Simulation summary

formula  theory  nearest surface Rh distance from adsorbate C [Å]  nearest surface Rh distance from adsorbate O [Å]  largest C-C bond length inside the adsorbate [Å]  C-O bond length of the adsorbed species [Å]  C-F bond length of the adsorbed species [Å]
Rh(100) with adsorbed CC(CF3)O  rev-vdW-DF2  1.98  2.10  1.53  1.31  1.35